Calculated properties

[r2SCAN+rVV10//rev-vdW-DF2] dissociation step *CH₂C(O)CHC(CH)O → *CH₂C(O)CHCO + *CH on the (111) facet of Pt (remark: the same calculation in rev-vdW-DF2 missed its lab check): activation barrier from the adsorbed reactant = 0.81 eV